First-principles data

According to r²SCAN+rVV10, one Kr atom in a-Si:H with 10 at.% H (H₁₂Si₁₀₈ model) (at one cell's bottleneck, in a ring of 8 Si atoms, centred 1.65 Å from the nearest atom of the undisturbed glass, closest contact Kr to H 2.54 Å) (remark: a learned potential made the glass; bonds of the glass change; a lower path may be missing) has a length of the hop over the barrier of 2.9 Å, a largest net move of an atom of the glass in the hop over the barrier of 0.9 Å, a barrier of that single hop from its shallower side (at coarser settings) of 0.38 eV and a barrier of that single hop from its deeper side (at coarser settings) of 0.99 eV.

According to r²SCAN+rVV10, one N2 molecule in non-crystalline SiOₓ of composition x = 1.5 (Si₄₄O₆₆ cell) (at one cell's bottleneck, in a ring of 10 Si and 9 O atoms, centred 2.48 Å from the nearest atom of the undisturbed glass, closest contact N to O 2.71 Å) (remark: the glass is a bond-switching model) has a length of the hop over the barrier of 4.9 Å, a largest net move of an atom of the glass in the hop over the barrier of 0.2 Å, a barrier of that single hop from its shallower side (at coarser settings) of 0.11 eV and a barrier of that single hop from its deeper side (at coarser settings) of 0.34 eV.